| Compound | Symmetry | System | Theory | Remark | Work function φ [eV] |
|---|---|---|---|---|---|
| Sc₃HfPd₄ | No. 166 | (11-20) surface plane, 4.6 Å thick | PBEsol | - | 3.54 |
| VNiSi | No. 62 | (100) surface plane, 11.8 Å thick | r2SCAN | - | 4.86 |
| RhCo₄Ga₅ | No. 123 | (110) surface plane, 4.1 Å thick | r2SCAN | doubtful | 4.65 |
| SrIr2In2 | I4/mmm | (100) surface, 4.5 Å film | LDA | - | 3.70 |
| Ag8Ga | I4/mmm | (110) surface, 12.1 Å film | r2SCAN+SOC | - | 4.13 |
| Ti₄SnN₂O | No. 187 | (11-20) surface plane, 7.6 Å thick | HISS | - | 3.42 |
| NiTi | No. 11 | (100) surface plane, 5.6 Å thick | HSE06 | - | 3.00 |
| CaPd₂Sn | - | (100)-oriented film, slab thickness of about 8 Å, indexed in the ordered cell, Sn atoms nearest the surface replaced with Pb | HSE06 | - | 3.46 |
| BaPdZn₂ | No. 160 | (11-20) surface plane, 4.4 Å thick | r2SCAN | - | 2.40 |
| rock-salt GaTe | Fm-3m | (001) surface, 11.6 Å film | HSE06 | - | 4.59 |
| Zr₂ZnAl | - | (010)-oriented film, slab thickness of about 8 Å, indexed in the ordered cell, Al atoms nearest the surface replaced with Mg | PBEsol | - | 3.38 |
| MgLaPd₂Zn | No. 119 | (100) surface plane, 6.0 Å thick | SOGGA | - | 3.68 |